First-principles data

ωB97M-V//ωB97X-D3(BJ) predicts that the gas-phase DEA process e⁻ + Sb(NH2) → Sb + NH2⁻ (remark: not checked against measurements; a ground state's spin is unsure) has a 0 K thermochemical limit for the reaction of 1.72 eV.
r²SCAN+rVV10//rev-vdW-DF2 gives the reaction Ti(NH2)CpCl2* → Ti(HCl)Cp(NH)Cl* on N/Ti-terminated TiN(100) (remark: the same calculation in rev-vdW-DF2 missed its lab check; no saddle, and the path may rise further; the top lies below the separated reactants or products) an energy of the highest point on the proposed path relative to the adsorbed reactant of 2.50 eV.
a mean-field microkinetic model on r²SCAN+rVV10//rev-vdW-DF2 (worse than guessing on published processes) gives ABC-type thermal Rh ALD on Rh(111) (A = Rh(hfac)(CO)2, B = NH3, C = H2) (doses: 10 Pa for 2 s then 100 Pa for 10 s then 100 Pa for 10 s, with 5 s purges, hfac: hexafluoroacetylacetonate) (remark: this model missed its lab check; the model has no sink for the precursor's carbon, so any that stays limits growth; the slab's lower magnetic state isn't used) a T_low of the atomic layer deposition window, scanned from 50 to 400 °C of 175 °C.
r²SCAN+rVV10 predicts that the etch step (*N)2(*NH)Zr(NH2) + HCl(g) → (*N)2(*NH)ZrCl + NH3(g) (HCl replacing NH2; Zr in place of the reacting Si atom; the site also has a dative bond to *NH) on β-Si3N4(0001) with surface group densities of 6.0 nm⁻² for NH2 and 6.0 nm⁻² for NH (1.50 nm² supercell) (remark: this method missed its lab check on barriers; a barrierless path may exist; a higher saddle may lie on the way; the saddle covers only a later part of the step; the saddle may be that of another motion) has an E_act (measured from the beginning of the reaction pathway) of 0.37 eV, a transition-state energy minus the sum of the isolated reactant energies of -1.72 eV and an effective barrier (largest energy rise from an earlier to a later state along the pathway, including desorption) of 0.57 eV.